First-principles data

formula	symmetry	system	theory	remark	result	experiment
Al4SbPAs2	Pm	neutral vacant P site, cell size N_atoms = 32	GGA-PBE	doubtful: the moment doesn't fit the electron count, so bands are partly filled on this k-mesh	total magnetic moment per cell 0.849 Bohr magnetons; largest on-site spin moment 0.055 Bohr magnetons	-
Li4TiO4	Cmcm	neutral O vacancy (site 2 of 2), 36-atom cell	GGA-PBE	-	computed max. energy gap near EF 2.753 eV; computed energy gap between occupied and unoccupied states 1.550 eV	-
Pt2Pd3	Immm	(001) surface, 20.9 Å film	GGA-PBE	-	average nearest-neighbor distance 2.758 angstrom; film thickness (nucleus to nucleus) 19.34 angstrom; minimum nearest-neighbour distance 2.722 angstrom	-
full-Heusler TiFe2Sn	-	neutral vacant Sn site, cell size N_atoms = 32	r²SCAN	-	mean outward relaxation of the nearest neighbours around the defect -0.432 angstrom; maximum atomic displacement in the host lattice 0.432 angstrom	-
LaSO	Cmce	-	r²SCAN	-	computed direct band gap 2.359 eV	-
trigonal LiNbO3 (11-20) surface	-	10.1 Å thick layer	GGA-PBEsol	doubtful: it includes the strain energy of another functional's geometry	surface energy σ 1.14 J/m^2	-
Ga4TeSeS2	R3m	neutral S antisite on the Se site, supercell size: 32 atoms, reference: pure elements	PBE+D3	doubtful: it includes the strain energy of another functional's geometry	E_f -0.25 eV	-
Mo3SeS5	-	sheet	GGA-PBE	doubtful	VBM depth below vacuum 5.95 eV	-
bronze-phase TiO2 (001) surface	-	12.5 Å thick layer	MACE-MPA-0+D3(BJ) (machine-learned potential)	-	surface energy σ 0.65 J/m^2	TiO2 (rutile, P42/mnm): mean surface energy = 2.2 J/m² (surface enthalpy)
α-MgCl2	R-3m	Se substituting for Cl, under +2% of biaxial strain in the (0001) plane, 6.25% Se	PBE+D3(BJ)	-	computed max. energy gap near EF 3.706 eV; computed energy gap between occupied and unoccupied states 0.183 eV	undoped MgCl2 (R-3m): band gap = 9.2 eV
ZrTiSeS5	Pm	sheet, 1-layer-thick film	DFT-LDA	doubtful	CBM depth below vacuum 5.48 eV	-
Ga3NPAs	Cm	S dopant on an As site, x_S = 25%	TPSS	-	mean density of states in a window of roughly ±0.4 eV centred on EF 0.098 states/eV per atom	-